DFT-r2SCAN run on ThO2 [Fm-3m] finished: shear modulus = 93.9 GPa, Young's modulus = 244 GPa, Poisson ratio = 0.30, density = 9.98 g/cm³, hydrostatic bulk modulus = 200 GPa, universal anisotropy index = 0.35; vs measured: shear modulus 96.9 GPa (fluorite, 298 K, extrapolated to zero porosity), Young's modulus 240 GPa (ceramic, 99.5% pure, not fully dense (9.25 g/cm3)), Poisson's ratio 0.28 (fluorite, 298 K), density 10 g/cm³ (face-centered cubic, 298 K, x-ray), bulk modulus 193 GPa (fluorite)
r²SCAN+rVV10 run on Ta2NbSe6 [No. 12] finished: shear modulus = 23.0 GPa, Young's modulus = 58.3 GPa, Poisson ratio = 0.27, density = 7.56 g/cm³, hydrostatic bulk modulus = 36.2 GPa, universal anisotropy index = 5.9
DFT-r2SCAN run on YScPd2 [No. 123] finished: shear modulus = 36.9 GPa, Young's modulus = 99.4 GPa, Poisson ratio = 0.35, density = 7.34 g/cm³, hydrostatic bulk modulus = 107 GPa, universal anisotropy index = 0.03
DFT-r2SCAN run on SrGa3Al4 [P4/mmm] finished: shear modulus = 44.0 GPa, Young's modulus = 108 GPa, Poisson ratio = 0.22, density = 4.17 g/cm³, hydrostatic bulk modulus = 64.3 GPa, universal anisotropy index = 0.18
DFT-r2SCAN run on Y3MgAu4 [R-3m] finished: shear modulus = 21.5 GPa, Young's modulus = 59.5 GPa, Poisson ratio = 0.39, density = 10.2 g/cm³, hydrostatic bulk modulus = 87.1 GPa, universal anisotropy index = 1.6
r²SCAN+rVV10 run on PdPt3Se8 [No. 166] finished: shear modulus = 20.5 GPa, Young's modulus = 52.7 GPa, Poisson ratio = 0.28, density = 8.12 g/cm³, hydrostatic bulk modulus = 29.0 GPa, universal anisotropy index = 5.5
DFT-r2SCAN run on La2CoRh4P3 [No. 115] finished: shear modulus = 65.0 GPa, Young's modulus = 172 GPa, Poisson ratio = 0.32, density = 8.25 g/cm³, hydrostatic bulk modulus = 160 GPa, universal anisotropy index = 0.29
DFT-r2SCAN run on Zr2Cr3Si [No. 63] finished: shear modulus = 71.9 GPa, Young's modulus = 175 GPa, Poisson ratio = 0.22, density = 6.20 g/cm³, hydrostatic bulk modulus = 104 GPa, universal anisotropy index = 0.14
DFT-r2SCAN run on Mg3Rh3Sn [No. 166] finished: shear modulus = 68.1 GPa, Young's modulus = 172 GPa, Poisson ratio = 0.26, density = 6.97 g/cm³, hydrostatic bulk modulus = 118 GPa, universal anisotropy index = 0.08
DFT-r2SCAN run on Pb8Cd(BO3)6 [No. 148] finished: shear modulus = 12.0 GPa, Young's modulus = 32.8 GPa, Poisson ratio = 0.37, density = 6.92 g/cm³, hydrostatic bulk modulus = 39.9 GPa, universal anisotropy index = 2.0; vs measured: density 7.159 g/cm³ (X-ray density)
DFT-r2SCAN run on K2Sm2IrO7 [R-3c] finished: shear modulus = 43.9 GPa, Young's modulus = 113 GPa, Poisson ratio = 0.29, density = 6.56 g/cm³, hydrostatic bulk modulus = 88.1 GPa, universal anisotropy index = 0.18
DFT-r2SCAN run on CaLaAgSi3 [No. 69] finished: shear modulus = 50.0 GPa, Young's modulus = 124 GPa, Poisson ratio = 0.24, density = 4.65 g/cm³, hydrostatic bulk modulus = 75.4 GPa, universal anisotropy index = 0.29
DFT-r2SCAN run on Y3Sc4Rh4 [Immm] finished: shear modulus = 24.1 GPa, Young's modulus = 66.7 GPa, Poisson ratio = 0.38, density = 6.05 g/cm³, hydrostatic bulk modulus = 93.5 GPa, universal anisotropy index = 0.97
DFT-r2SCAN run on Nb14PtSn [No. 65] finished: shear modulus = 48.0 GPa, Young's modulus = 132 GPa, Poisson ratio = 0.38, density = 9.31 g/cm³, hydrostatic bulk modulus = 181 GPa, universal anisotropy index = 0.23
DFT-r2SCAN run on LaCoSn [C2/m] finished: shear modulus = 28.0 GPa, Young's modulus = 71.5 GPa, Poisson ratio = 0.28, density = 7.50 g/cm³, hydrostatic bulk modulus = 46.6 GPa, universal anisotropy index = 3.0
DFT-r2SCAN run on Ca2NiCu4Ga3 [No. 115] finished: shear modulus = 21.2 GPa, Young's modulus = 58.7 GPa, Poisson ratio = 0.38, density = 5.96 g/cm³, hydrostatic bulk modulus = 82.9 GPa, universal anisotropy index = 0.70
DFT-r2SCAN run on Mn2CrGeSe6 [No. 146] finished: shear modulus = 30.2 GPa, Young's modulus = 79.1 GPa, Poisson ratio = 0.31, density = 5.54 g/cm³, hydrostatic bulk modulus = 68.6 GPa, universal anisotropy index = 0.13
DFT-r2SCAN run on K2Se2O7 [No. 15] finished: shear modulus = 13.3 GPa, Young's modulus = 34.1 GPa, Poisson ratio = 0.28, density = 3.20 g/cm³, hydrostatic bulk modulus = 26.2 GPa, universal anisotropy index = 0.65
DFT-r2SCAN run on Ba2MgIn [Cmcm] finished: shear modulus = 13.2 GPa, Young's modulus = 33.0 GPa, Poisson ratio = 0.25, density = 4.44 g/cm³, hydrostatic bulk modulus = 22.3 GPa, universal anisotropy index = 0.69
DFT-r2SCAN run on La5Ag4Sn [No. 123] finished: shear modulus = 12.5 GPa, Young's modulus = 34.9 GPa, Poisson ratio = 0.39, density = 7.29 g/cm³, hydrostatic bulk modulus = 53.9 GPa, universal anisotropy index = 2.5
DFT-r2SCAN run on Ca4DyO(BO3)3 [Cm] finished: shear modulus = 45.1 GPa, Young's modulus = 119 GPa, Poisson ratio = 0.32, density = 3.85 g/cm³, hydrostatic bulk modulus = 110 GPa, universal anisotropy index = 0.39
DFT-r2SCAN run on NiRhAs [No. 129] finished: shear modulus = 71.3 GPa, Young's modulus = 192 GPa, Poisson ratio = 0.35, density = 10 g/cm³, hydrostatic bulk modulus = 205 GPa, universal anisotropy index = 0.20; vs measured: density 10.19 g/cm³ (zaccariniite, Cu2Sb type, calculated from X-ray cell)
DFT-r2SCAN run on ThGa2 [I41/amd] finished: shear modulus = 70.6 GPa, Young's modulus = 172 GPa, Poisson ratio = 0.22, density = 9.27 g/cm³, hydrostatic bulk modulus = 102 GPa, universal anisotropy index = 0.32
r²SCAN+rVV10 run on TiSbS4 [No. 10] finished: shear modulus = 23.9 GPa, Young's modulus = 58.9 GPa, Poisson ratio = 0.24, density = 3.80 g/cm³, hydrostatic bulk modulus = 26.7 GPa, universal anisotropy index = 5.5